Calculated properties

RbSeO4 [No. 2], keeping the KSeO4 lattice | HISS (remark: without LO-TO splitting) | highest zone-center phonon frequency: 1061 cm⁻¹
Al2ScZn [No. 216] | DFT-PBEsol (remark: doubtful: the cell is unstable against strain in DFT) | elastic constant C11: 47.24 GPa | elastic constant C12: 94.85 GPa | elastic constant C44: 36.31 GPa
TiV2Mo [Fm-3m] | DFT-PBEsol | volume: 14 Å³ per atom
Na3TeF [No. 221] | mBEEF | volume: 20 Å³ per atom